Simulation summary

## Al2Cu2MgCa [P-3m1, trigonal]
r²SCAN results
D(E) averaged from about 0.2 eV below to about 0.2 eV above EF: 0.359 states/eV per atom

## NbAg3S3Se [R3m, rhombohedral]
r²SCAN results
reciprocal of the direction-averaged inverse hole effective mass: 0.739 m0

## VMo3 [Fm-3m], at 7.5 GPa
LDA results
reflectance at 589 nm: 62.07 %
index of refraction n for 589 nm light: 4.014
imaginary refractive index (589 nm): 4.146
index of refraction n for 193 nm light: 0.739
imaginary refractive index (193 nm): 3.107

## Mg6Pd8SbAs [P2/m], -0.5% biaxial strain in the (001) plane
r²SCAN results
atomic volume: 15.9 Å³ per atom

## CoB2PbO6 [R-3, rhombohedral]
HSE06 results
magnetic moment per atom: 0.30 μ_B/atom

## Ni3AuC [Pm-3m]
PBEsol results
D(E) averaged from about 0.2 eV below to about 0.2 eV above EF: 0.955 states/eV per atom
spin polarization ratio near the Fermi energy: 2.48 %
shear modulus (VRH average): 64.11 GPa
Young's modulus (Voigt–Reuss–Hill average): 176.2 GPa
elastic constant C11: 371.4 GPa
elastic constant C12: 164.6 GPa

## Fe7Mn [I4/mmm, tetragonal], +3.6% shear strain between [100] and [001]
PET-OMat-S (machine-learned potential) results
strain energy: 4.926 meV atom⁻¹
shear stress τ: 3.843 GPa

## BiSn2SbTe5 [P1, triclinic], P1 order with 33% unlike pairs
HSE06 results
remark: doubtful: it includes the strain energy of another functional's geometry
ΔE relative to the Cm configuration: 2.662 meV atom⁻¹

## ordered Sn0.5Ge0.5Si2N4 [Pm, monoclinic], +1% uniaxial strain along [100], other dimensions held
mBJ results
electron effective mass: 0.50 m0

## cubic Laves phase Ru2Np
PBEsol results
magnetic moment per atom: 0.88 μ_B/atom

## boron nitride (BN) [P-6m2, hexagonal]
GFN1-xTB (tight binding) results
remark: doubtful
reciprocal of the direction-averaged inverse hole effective mass: 1.855 m0

## W5P4 [I4/m, tetragonal]
PET-OMAD-S (machine-learned potential) results
atomic volume: 15.5 Å³ per atom

## Co5FeMn6 [Immm, orthorhombic]
PBEsol results
D(E) averaged from about 0.4 eV below to about 0.4 eV above EF: 0.956 states/eV per atom
spin polarization ratio near the Fermi energy: 71.48 %
maximum local spin moment: 2.618 μ_B

## BiBaSe3 [P-1, triclinic]
PBEsol results
E_f: -0.90 eV/atom

## Ga4CaO7 [C2/c, monoclinic], +2.4% uniaxial strain along [100]
r2SCAN50 results
calculated bandgap energy: 7.85 eV

## RuPt9Mg2 [P4/mmm, tetragonal]
PBEsol results
elastic constant C33: 331.4 GPa
elastic constant C44: 120.8 GPa
ν_VRH: 0.316
polycrystalline longitudinal elastic wave velocity vl: 4.563 km/s
transverse wave speed cT in a polycrystalline solid: 2.369 km/s
ΘD (elastic): 321.2 K